Computed values

According to r2SCAN + harmonic transition-state theory, Nᵢ diffusion in osmium (P6₃/mmc, no. 194) (∥ [001], fastest axis) (remark: this method missed its lab check on diffusivities; reaching this path from the most stable site may cost more) has a base-10 logarithm of the diffusivity D (m²/s) at 100 °C of -22.5, a base-10 logarithm of the diffusivity D (m²/s) at 400 °C of -15.3, a base-10 logarithm of the diffusivity D (m²/s) at 800 °C of -12.0, an apparent activation energy of the diffusion coefficient at 400 °C of 1.19 eV and a common logarithm of the diffusion frequency factor D₀ in m²/s at 400 °C of -6.4.
At the r2SCAN + harmonic transition-state theory level, Pᵢ diffusion in dinickel silicide (Pnma, no. 62) (P on the Si site with that Si atom displaced, slowest direction, along [100]) (remark: not checked against measurements; the lowest interstitial has a host atom off its site, which may take a high barrier to reach; in the undisturbed crystal it would dissolve less, bind to vacancies more strongly and perhaps move faster; the small cell strains the saddle, raising its energy; most of the impurity would be trapped at vacancies, so a measured diffusivity would be lower; reaching this path from the most stable site may cost more) shows a base-10 logarithm of the diffusivity D (m²/s) at 100 °C of -20.1, a base-10 logarithm of the diffusivity D (m²/s) at 400 °C of -14.1, a base-10 logarithm of the diffusivity D (m²/s) at 800 °C of -11.4, an apparent activation energy of the diffusion coefficient at 400 °C of 0.99 eV and a common logarithm of the diffusion frequency factor D₀ in m²/s at 400 °C of -6.7.
According to RPBE + harmonic transition-state theory on rescaled r2SCAN geometries and vibrations, Bᵢ diffusion in gold (Fm-3m, no. 225) (remark: the same calculation in r2SCAN missed its lab check on diffusivities) has a base-10 logarithm of the diffusivity D (m²/s) at 100 °C of -14.6, a base-10 logarithm of the diffusivity D (m²/s) at 400 °C of -10.8, a base-10 logarithm of the diffusivity D (m²/s) at 800 °C of -9.1, an apparent activation energy of the diffusion coefficient at 400 °C of 0.63 eV and a common logarithm of the diffusion frequency factor D₀ in m²/s at 400 °C of -6.1.
At the RPBE + harmonic transition-state theory on rescaled r2SCAN geometries and vibrations level, Pᵢ diffusion in purple gold (Fm-3m, no. 225) (resting state: P_Au + kicked-out Au) (remark: not checked against measurements; the lowest interstitial has a host atom off its site, which may take a high barrier to reach; in the undisturbed crystal it would dissolve less, bind to vacancies more strongly and perhaps move faster; most of the impurity would be trapped at vacancies, so a measured diffusivity would be lower; reaching this path from the most stable site may cost more) shows a base-10 logarithm of the diffusivity D (m²/s) at 100 °C of -17.7, a base-10 logarithm of the diffusivity D (m²/s) at 400 °C of -12.7, a base-10 logarithm of the diffusivity D (m²/s) at 800 °C of -10.4, an apparent activation energy of the diffusion coefficient at 400 °C of 0.83 eV and a common logarithm of the diffusion frequency factor D₀ in m²/s at 400 °C of -6.5.
At the r2SCAN + harmonic transition-state theory level, Fᵢ diffusion in hafnium diboride (P6/mmm, no. 191) (slowest axis ∥ [001]) (remark: not checked against measurements; most of the impurity would be trapped at vacancies, so a measured diffusivity would be lower) shows a base-10 logarithm of the diffusivity D (m²/s) at 100 °C of -33.9, a base-10 logarithm of the diffusivity D (m²/s) at 400 °C of -21.2, a base-10 logarithm of the diffusivity D (m²/s) at 800 °C of -15.2, an apparent activation energy of the diffusion coefficient at 400 °C of 2.12 eV and a common logarithm of the diffusion frequency factor D₀ in m²/s at 400 °C of -5.3.
At the RPBE + harmonic transition-state theory on rescaled r2SCAN geometries and vibrations level, an additional N atom in a-Ta₄N (avg. over cells, w/o tunneling) (remark: not checked against measurements; exchange with the host's own atoms wasn't searched, and may be easier; for H in metallic glasses such barriers are mostly above the measured ones; a learned potential made the glass; may be off by several orders of magnitude) shows a lg(D/(m²·s⁻¹)) at 25 °C of -40.0, a lg(D/(m²·s⁻¹)) at 100 °C of -33.2 and a lg(D/(m²·s⁻¹)) at 400 °C of -21.3.
According to r2SCAN+rVV10 + harmonic transition-state theory on rescaled r2SCAN geometries and vibrations, Heᵢ diffusion in cobalt monoaluminide (Pm-3m, no. 221) (remark: not checked against measurements; run without spin, though r2SCAN would give the crystal moments; the barrier differs much at the rougher settings that chose the path; most of the impurity would be trapped at vacancies, so a measured diffusivity would be lower) has a base-10 logarithm of the diffusivity D (m²/s) at 100 °C of -10.2, a base-10 logarithm of the diffusivity D (m²/s) at 400 °C of -8.3, a base-10 logarithm of the diffusivity D (m²/s) at 800 °C of -7.4, an apparent activation energy of the diffusion coefficient at 400 °C of 0.31 eV and a common logarithm of the diffusion frequency factor D₀ in m²/s at 400 °C of -6.0.
According to r2SCAN + harmonic transition-state theory, He migration by the interstitial mechanism in IrO2 (P42/mnm) (in the fastest direction, along [001]) (remark: not checked against measurements; rough, as the barrier is comparable to kT) has a base-10 logarithm of the diffusivity D (m²/s) at 100 °C of -7.8, a base-10 logarithm of the diffusivity D (m²/s) at 400 °C of -7.4, a base-10 logarithm of the diffusivity D (m²/s) at 800 °C of -7.2, an apparent activation energy of the diffusion coefficient at 400 °C of 0.07 eV and a common logarithm of the diffusion frequency factor D₀ in m²/s at 400 °C of -6.9.
According to r2SCAN + harmonic transition-state theory, an additional Cl atom in a-Ru₈₀P₂₀ (avg. over cells, w/o tunneling) (remark: not checked against measurements; a most stable site has a host atom moved to another place, and a lower one may have been missed; mostly host atoms move at a saddle, so the prefactor is poor; a site's energy may be too low, if the glass itself settled; for H in metallic glasses such barriers are mostly above the measured ones; a learned potential made the glass; may be off by several orders of magnitude) has a lg(D/(m²·s⁻¹)) at 25 °C of -47.1, a lg(D/(m²·s⁻¹)) at 100 °C of -39.0 and a lg(D/(m²·s⁻¹)) at 400 °C of -24.8.
According to r2SCAN+rVV10 + harmonic transition-state theory on rescaled r2SCAN geometries and vibrations, Cᵢ diffusion in titanium disilicide (Cmcm, no. 63) (slowest axis ∥ [010]) (remark: not checked against measurements; most of the impurity would be trapped at vacancies, so a measured diffusivity would be lower) has a base-10 logarithm of the diffusivity D (m²/s) at 100 °C of -31.8, a base-10 logarithm of the diffusivity D (m²/s) at 400 °C of -20.1, a base-10 logarithm of the diffusivity D (m²/s) at 800 °C of -14.7, an apparent activation energy of the diffusion coefficient at 400 °C of 1.95 eV and a common logarithm of the diffusion frequency factor D₀ in m²/s at 400 °C of -5.5.
At the RPBE + harmonic transition-state theory on rescaled r2SCAN geometries and vibrations level, Nᵢ diffusion in titanium diboride (P6/mmm, no. 191) (∥ [001], fastest axis) (remark: not checked against measurements; one hop wasn't confirmed by a DFT saddle, so a barrier may be higher; most of the impurity would be trapped at vacancies, so a measured diffusivity would be lower; reaching this path from the most stable site may cost more) shows a base-10 logarithm of the diffusivity D (m²/s) at 100 °C of -11.7, a base-10 logarithm of the diffusivity D (m²/s) at 400 °C of -9.7, a base-10 logarithm of the diffusivity D (m²/s) at 800 °C of -8.8, an apparent activation energy of the diffusion coefficient at 400 °C of 0.32 eV and a common logarithm of the diffusion frequency factor D₀ in m²/s at 400 °C of -7.4.
According to RPBE + harmonic transition-state theory on rescaled r2SCAN geometries and vibrations, N migration by the interstitial mechanism in W2C (P-31m) (at rest N takes a site of C and pushes that atom out, in the slowest direction, along [001]) (remark: not checked against measurements; the lowest interstitial has a host atom off its site, which may take a high barrier to reach; in the undisturbed crystal it would dissolve less, bind to vacancies more strongly and perhaps move faster; one saddle of the network is mostly a move of host atoms, with an assumed prefactor; most of the impurity would be trapped at vacancies, so a measured diffusivity would be lower; reaching this path from the most stable site may cost more) has a base-10 logarithm of the diffusivity D (m²/s) at 100 °C of -33.0, a base-10 logarithm of the diffusivity D (m²/s) at 400 °C of -21.4, a base-10 logarithm of the diffusivity D (m²/s) at 800 °C of -16.1, an apparent activation energy of the diffusion coefficient at 400 °C of 1.90 eV and a common logarithm of the diffusion frequency factor D₀ in m²/s at 400 °C of -7.2.
At the RPBE + harmonic transition-state theory on rescaled r2SCAN geometries and vibrations level, Arᵢ diffusion in ScAl (Pm-3m, no. 221) (remark: not checked against measurements; the whole cell distorts at a saddle, so it may depend much on the cell's size; most of the impurity would be trapped at vacancies, so a measured diffusivity would be lower) shows a base-10 logarithm of the diffusivity D (m²/s) at 100 °C of -12.8, a base-10 logarithm of the diffusivity D (m²/s) at 400 °C of -9.8, a base-10 logarithm of the diffusivity D (m²/s) at 800 °C of -8.4, an apparent activation energy of the diffusion coefficient at 400 °C of 0.50 eV and a common logarithm of the diffusion frequency factor D₀ in m²/s at 400 °C of -6.0.
According to RPBE + harmonic transition-state theory on rescaled r2SCAN geometries and vibrations, an additional F atom in a-Ti₃₅Al₁₅N₅₀ (avg. over cells, w/o tunneling) (remark: not checked against measurements; the glass itself settled at a saddle, which makes this unsure; a cell of the glass isn't fully settled; the settled glass's own saddles weren't calculated, which makes the barrier unsure; a most stable site has a host atom moved to another place, and a lower one may have been missed; for H in metallic glasses such barriers are mostly above the measured ones; a learned potential made the glass; may be off by several orders of magnitude) has a lg(D/(m²·s⁻¹)) at 25 °C of -53.6, a lg(D/(m²·s⁻¹)) at 100 °C of -44.1 and a lg(D/(m²·s⁻¹)) at 400 °C of -27.4.
According to r2SCAN + harmonic transition-state theory, Clᵢ diffusion in moly disilicide (I4/mmm, no. 139) (Cl onto Si site with Si pushed out, fastest direction in the (001) plane) (remark: not checked against measurements; one saddle of the network is mostly a move of host atoms, with an assumed prefactor; most of the impurity would be trapped at vacancies, so a measured diffusivity would be lower) has a base-10 logarithm of the diffusivity D (m²/s) at 100 °C of -23.4, a base-10 logarithm of the diffusivity D (m²/s) at 400 °C of -16.0, a base-10 logarithm of the diffusivity D (m²/s) at 800 °C of -12.6, an apparent activation energy of the diffusion coefficient at 400 °C of 1.22 eV and a common logarithm of the diffusion frequency factor D₀ in m²/s at 400 °C of -6.9.
At the PBEsol + harmonic transition-state theory on rescaled r2SCAN geometries and vibrations level, an additional He atom in a-MoN (avg. over cells, w/o tunneling) (remark: not checked against measurements; an unconverged hop may be higher; the chain of hops may not join up in DFT; a lower path may have been missed; for H in metallic glasses such barriers are mostly above the measured ones; a learned potential made the glass; may be off by several orders of magnitude) shows a lg(D/(m²·s⁻¹)) at 25 °C of -54.8, a lg(D/(m²·s⁻¹)) at 100 °C of -45.1 and a lg(D/(m²·s⁻¹)) at 400 °C of -27.9.
At the r2SCAN+rVV10 + harmonic transition-state theory on rescaled r2SCAN geometries and vibrations level, Pᵢ diffusion in rhodium monosilicide (Pnma, no. 62) (P on the Si site with that Si atom displaced, slowest direction, along [100]) (remark: not checked against measurements; the lowest interstitial has a host atom off its site, which may take a high barrier to reach; in the undisturbed crystal it would dissolve less, bind to vacancies more strongly and perhaps move faster; one saddle of the network is mostly a move of host atoms, with an assumed prefactor; one hop wasn't confirmed by a DFT saddle, so a barrier may be higher; most of the impurity would be trapped at vacancies, so a measured diffusivity would be lower; reaching this path from the most stable site may cost more) shows a base-10 logarithm of the diffusivity D (m²/s) at 100 °C of -25.7, a base-10 logarithm of the diffusivity D (m²/s) at 400 °C of -17.5, a base-10 logarithm of the diffusivity D (m²/s) at 800 °C of -13.6, an apparent activation energy of the diffusion coefficient at 400 °C of 1.37 eV and a common logarithm of the diffusion frequency factor D₀ in m²/s at 400 °C of -7.2.
According to RPBE + harmonic transition-state theory on rescaled r2SCAN geometries and vibrations, Bᵢ diffusion in Ta₂AlC (P6₃/mmc, no. 194) (B on the C site with that C atom displaced, slowest direction, along [001]) (remark: not checked against measurements; the lowest interstitial has a host atom off its site, which may take a high barrier to reach; in the undisturbed crystal it would dissolve less, bind to vacancies more strongly and perhaps move faster; most of the impurity would be trapped at vacancies, so a measured diffusivity would be lower; reaching this path from the most stable site may cost more) has a base-10 logarithm of the diffusivity D (m²/s) at 100 °C of -62.4, a base-10 logarithm of the diffusivity D (m²/s) at 400 °C of -37.2, a base-10 logarithm of the diffusivity D (m²/s) at 800 °C of -25.5, an apparent activation energy of the diffusion coefficient at 400 °C of 4.18 eV and a common logarithm of the diffusion frequency factor D₀ in m²/s at 400 °C of -5.9.
At the r2SCAN+rVV10 + harmonic transition-state theory on rescaled r2SCAN geometries and vibrations level, Cᵢ diffusion in vanadium disilicide (P6₂22, no. 180) (in the (001) plane, along the fastest axis) (remark: not checked against measurements; reaching this path from the most stable site may cost more) shows a base-10 logarithm of the diffusivity D (m²/s) at 100 °C of -22.7, a base-10 logarithm of the diffusivity D (m²/s) at 400 °C of -15.5, a base-10 logarithm of the diffusivity D (m²/s) at 800 °C of -12.1, an apparent activation energy of the diffusion coefficient at 400 °C of 1.21 eV and a common logarithm of the diffusion frequency factor D₀ in m²/s at 400 °C of -6.5.
At the PBEsol + harmonic transition-state theory on rescaled r2SCAN geometries and vibrations level, He migration by the interstitial mechanism in TaN (P-62m) (in the fastest direction, along [001]) (remark: not checked against measurements; most of the impurity would be trapped at vacancies, so a measured diffusivity would be lower) shows a base-10 logarithm of the diffusivity D (m²/s) at 100 °C of -8.1, a base-10 logarithm of the diffusivity D (m²/s) at 400 °C of -7.5, a base-10 logarithm of the diffusivity D (m²/s) at 800 °C of -7.3, an apparent activation energy of the diffusion coefficient at 400 °C of 0.09 eV and a common logarithm of the diffusion frequency factor D₀ in m²/s at 400 °C of -6.8.
According to RPBE + harmonic transition-state theory on rescaled r2SCAN geometries and vibrations, Clᵢ diffusion in iridium monosilicide (Pnma, no. 62) (∥ [010], fastest axis) (remark: not checked against measurements; the small cell strains the interstitial, raising its energy; the small cell strains the saddle, raising its energy; most of the impurity would be trapped at vacancies, so a measured diffusivity would be lower) has a base-10 logarithm of the diffusivity D (m²/s) at 100 °C of -19.4, a base-10 logarithm of the diffusivity D (m²/s) at 400 °C of -13.9, a base-10 logarithm of the diffusivity D (m²/s) at 800 °C of -11.4, an apparent activation energy of the diffusion coefficient at 400 °C of 0.91 eV and a common logarithm of the diffusion frequency factor D₀ in m²/s at 400 °C of -7.1.
According to PBEsol + harmonic transition-state theory on rescaled r2SCAN geometries and vibrations, B migration by the interstitial mechanism in Ti2N (P42/mnm) (in the slowest direction, within the (001) plane) (remark: not checked against measurements; one saddle of the network is mostly a move of host atoms, with an assumed prefactor) has a base-10 logarithm of the diffusivity D (m²/s) at 100 °C of -44.8, a base-10 logarithm of the diffusivity D (m²/s) at 400 °C of -27.9, a base-10 logarithm of the diffusivity D (m²/s) at 800 °C of -20.2, an apparent activation energy of the diffusion coefficient at 400 °C of 2.79 eV and a common logarithm of the diffusion frequency factor D₀ in m²/s at 400 °C of -7.0.
According to RPBE + harmonic transition-state theory on rescaled r2SCAN geometries and vibrations, Oᵢ diffusion in rhenium (P6₃/mmc, no. 194) (∥ [001], fastest axis) (remark: the same calculation in r2SCAN missed its lab check on diffusivities; reaching this path from the most stable site may cost more) has a base-10 logarithm of the diffusivity D (m²/s) at 100 °C of -20.7, a base-10 logarithm of the diffusivity D (m²/s) at 400 °C of -14.3, a base-10 logarithm of the diffusivity D (m²/s) at 800 °C of -11.3, an apparent activation energy of the diffusion coefficient at 400 °C of 1.06 eV and a common logarithm of the diffusion frequency factor D₀ in m²/s at 400 °C of -6.4.
According to RPBE + harmonic transition-state theory on rescaled r2SCAN geometries and vibrations, an additional Ar atom in a-TiSi (avg. over cells, w/o tunneling) (remark: not checked against measurements; a site's energy may be too low, if the glass itself settled; a most stable site has a host atom moved to another place, and a lower one may have been missed; the chain of hops may not join up in DFT; for H in metallic glasses such barriers are mostly above the measured ones; a learned potential made the glass; may be off by several orders of magnitude) has a lg(D/(m²·s⁻¹)) at 25 °C of -58.6, a lg(D/(m²·s⁻¹)) at 100 °C of -48.3 and a lg(D/(m²·s⁻¹)) at 400 °C of -30.0.